Computed values

Compound  Space group  Case  Functional  Average DOS within approximately ±0.4 eV of the Fermi level [states/eV per atom]
intermetallic La7Zr  Fm-3m  Lu replacing La (next to 12 La), substitution level 1/28  r²SCAN  1.468